According to rev-vdW-DF2, an ordered monolayer of the carboxylic acid C13H23F3O2 (R-COOH → RCOO* + H*, R = 12,12,12-trifluorododecyl, H* on a surface anion) on bare wurtzite ZnO(10-10) (2.98 molecules per nm², 1 per cell) has a number of gauche torsions along the tails, Ng of 0 per cell, a mean molecule–substrate bond count of 2 per molecule and an average distance from the adsorbate's O to the surface Zn atoms it is bonded to of 2.01 angstrom.
At the ωB97X-D3(BJ) level, the first-order saddle point along the gas-phase abstraction path from RhCl3 + GeH3 to RhCl2 + GeH3Cl (doublet path, step 1 of 2) shows an imaginary frequency ν‡ (absolute value) of 98 cm^-1, a r_Rh–Ge (extra reactant–reactant bond) of 2.66 angstrom, a Rh–Ge Mayer BO (additional inter-reactant bond) of 0.35, a net Hirshfeld charge on the first reactant moiety of -0.20 e and a net spin population on the first reactant fragment of 1.01.
According to DD-PBE0 on HSE06 geometries, a complex of a La-on-Hf substitution and a Si-on-Hf substitution in o-HfO2 in Pca21, no. 29 (charge 0, spin 1/2, about C1 symmetry, nucleus: Hf with 7 O at 2.05 to 2.23 Å, 2.23 Å from the atom with the most spin) (remark: a lower, rearranged state exists; the electron may be partly the host's own; the isotropic part lacks core polarization) has an isotropic component of the ¹⁷⁷Hf hyperfine tensor of -16.9 MHz and an axial part (A∥ − A_iso)/2 of the ¹⁷⁷Hf hyperfine tensor of -0.59 MHz.
At the hybrid DFT (HSE06) level, fluorine substituting for oxygen in amorphous indium gallium zinc oxide (In:Ga:Zn = 2:1:3) (mean over sites) (remark: a learned potential made the glass; not checked against measurements; a lower hop is often missed; one hop doesn't show how mobile it is) shows a lowest F hopping barrier, q = +1 of 1.76 eV.
At the DFT (r2SCAN) level, an H atom (neighbours In at 1.92 Å (which has 4 O), In at 1.97 Å (5 O); nearest O at 2.47 and 2.53 Å) at interstitial H (charge -1; as H on metal; nearest metals In at 1.9 Å, In at 2.0 Å, Zn at 2.5 Å, In at 3.0 Å and In at 3.6 Å) in amorphous oxide with a metal composition of In:Ga:Zn = 10:1:1 (remark: such values missed their lab check, which had only other elements; a learned potential made the glass; usually not the lowest form at this charge) shows a C_Q (e²qQ/h) of ²H of 0.034 MHz and a quadrupole asymmetry parameter η of 0.69.
According to DFT (r2SCAN), a Ga atom (neighbours O at 1.83, 1.85, 1.89 and 1.91 Å; nearest metal Ga at 3.04 Å; 3.76 Å from the defect) at an O vacancy (charge +2; the missing O was bonded to 1 In and 2 Ga; nearest metals In at 2.1 Å, Ga at 2.2 Å, Ga at 2.4 Å, Ga at 3.0 Å and Ga at 3.7 Å) in amorphous In-Ga oxide (In:Ga = 1:2) (remark: not checked against measurements; a learned potential made the glass; includes a lasting rearrangement of the glass; without the cell's charged background, about 0.2 eV higher per unit of positive charge; with the core hole its sign may differ) has an initial-state contribution to the Ga 1s binding energy shift from the average over Ga atoms in the defect-free film of 0.50 eV and an initial-state chemical shift of the Ga 1s XPS binding energy from the same atom's defect-free value of 0.77 eV.
According to HSE06 ΔSCF on r2SCAN+rVV10 geometries, a surface Si atom (bonded to Si and 2 Ge, and to Cl of the adsorbate; 0.7 Å below the adsorbate-free surface's top heavy atom) beside intact adsorbed HfCl4 on uncovered (100) face of Si0.5Ge0.5, reconstructed into asymmetric dimers with primitive (2×2) periodicity (coverage 0.82 per nm²) (remark: its lab check passed, but had no case like this; one random arrangement of the alloy) has an EB(Si 2p3/2) (adsorbate-free surface E_vac = 0, calibrated to one experimental line) of 104.97 eV and a Si 2p3/2 core-level shift with respect to the substrate line of 0.74 eV.
At the r2SCAN on r2SCAN+rVV10 geometries level, a surface Si atom (bonded to 3 Si and 4 Ti, and to C of the adsorbate; level with the adsorbate-free surface's top heavy atom) beside intact adsorbed HCHO on clean (001)-oriented C54 TiSi2 surface (coverage 0.64 per nm²) (remark: the thin slab distorts; the surface is metastable, as it has a lower form) shows an atoms-in-molecules (AIM) charge on Si in the ground state of 0.13 e and a QTAIM charge of Si in the presence of the core hole, including the hole's charge of -0.58 e.
According to G0W0@ωB97X-D3(BJ)//ωB97X-D3(BJ), gaseous MoO2(NH2)(iPr-amd) (name: amido(N,N'-diisopropylacetamidinato)dioxomolybdenum) (remark: not checked against measurements) has an EB of occupied level 31 (numbered from the HOMO, degenerate levels grouped) of 25.2 eV, an EB of occupied level 32 (numbered from the HOMO, degenerate levels grouped) of 25.9 eV, an EB of occupied level 33 (numbered from the HOMO, degenerate levels grouped) of 27.0 eV, an EB of occupied level 34 (numbered from the HOMO, degenerate levels grouped) of 27.1 eV and an EB of occupied level 35 (numbered from the HOMO, degenerate levels grouped) of 29.6 eV.
According to transition-state theory on r2SCAN+rVV10, the etch step (*N)2(*NH)Si(CF3) + HCl(g) → (*N)2(*NH)SiCl + CHF3(g) (HCl replacing CF3) on β-Si3N4(0001) with 6.0 NH2 and 6.0 NH per nm² (1.50 nm² cell) (remark: this method missed its lab check on barriers; a higher saddle may lie on the way; a proton is already shared or passed in the adsorbed state) has a log₁₀ of the surface reaction rate constant k (s⁻¹) from the adsorbed state at 25 °C of -34.3, a log₁₀ of the surface reaction rate constant k (s⁻¹) from the adsorbed state at 250 °C of -13.6 and a log₁₀ of the surface reaction rate constant k (s⁻¹) from the adsorbed state at 600 °C of -2.4.
According to r2SCAN+rVV10 on rescaled r2SCAN geometries, one boron atom captured by a single vacancy in V in Im-3m, no. 229 (remark: not checked against measurements; run without spin, though r2SCAN would give the crystal moments) has a log10 of the vacancy concentration per host atom required to trap 50% of the B at 100 °C of -33.9, a log10 of the vacancy concentration per host atom required to trap 50% of the B at 400 °C of -19.0 and a log10 of the vacancy concentration per host atom required to trap 50% of the B at 800 °C of -12.1.
According to HSE06 on r2SCAN geometries, an O atom (bonded to 1 In and 2 Ga; to 3 Ga without the defect; 3.59 Å from the defect) at interstitial H (charge -1; as H on metal; nearest metals Ga at 1.5 Å, Ga at 2.4 Å, Ga at 2.8 Å, Ga at 3.1 Å and Ga at 3.3 Å) in amorphous oxide with a metal composition of In:Ga:Zn = 2:3:1 (remark: such values missed their lab check; a learned potential made the glass; usually not the lowest form at this charge; includes a lasting rearrangement of the glass) has a ¹⁷O quadrupolar coupling constant C_Q of 6.21 MHz.